With r²SCAN+rVV10 with HSE06 band edges, we obtain for R-3m PdCoO2(0001) on P63/mmc Sc2O2S(0001), fit 2 (remark: this method failed a lab check: a barrier's change between two metals on one substrate) an n-type Schottky barrier of 1.49 eV and a p-type Schottky barrier of 1.75 eV. With r²SCAN+rVV10 with HSE06 band edges, we obtain for P6/mmm VB2(10-11) on I-42d CuPN2(100) (remark: this method failed a lab check: a barrier's change between two metals on one substrate) an n-type Schottky barrier of 2.20 eV and a p-type Schottky barrier of 1.09 eV. Calculations on cubic Cu(111)/orthorhombic SrN₆(001), lattice match 4 with r²SCAN+rVV10 with HSE06 band edges (remark: this method failed a lab check: a barrier's change between two metals on one substrate) yield an n-type Schottky barrier of 1.84 eV and a p-type Schottky barrier of 3.08 eV. Calculations on Pbcn W2C(010) on P41212 TeO2(100) with r²SCAN+rVV10 with HSE06 band edges (remark: this method failed a lab check: a barrier's change between two metals on one substrate) yield an n-type Schottky barrier of 1.97 eV and a p-type Schottky barrier of 2.16 eV. With r²SCAN+rVV10 with HSE06 band edges, we obtain for cubic NdS(100)/cubic BN(100) (remark: this method failed a lab check: a barrier's change between two metals on one substrate; 4f levels left out) an n-type Schottky barrier of 2.48 eV and a p-type Schottky barrier of 3.31 eV. Calculations on hexagonal LaCu₂(101̄0)/hexagonal MgTe(101̄0) with r²SCAN+rVV10 with HSE06 band edges (remark: this method failed a lab check: a barrier's change between two metals on one substrate) yield an n-type Schottky barrier of 1.23 eV and a p-type Schottky barrier of 1.89 eV. With r²SCAN+rVV10 with HSE06 band edges, we obtain for hexagonal PdTe(0001)/hexagonal LaSeF(0001), lattice match 4 (remark: this method failed a lab check: a barrier's change between two metals on one substrate) an n-type Schottky barrier of -0.0286 eV and a p-type Schottky barrier of 2.48 eV. Calculations on hexagonal BaAg₅(101̄0)/monoclinic Ga₂O₃(100) with r²SCAN+rVV10 with HSE06 band edges (remark: this method failed a lab check: a barrier's change between two metals on one substrate) yield an n-type Schottky barrier of 0.175 eV and a p-type Schottky barrier of 3.99 eV.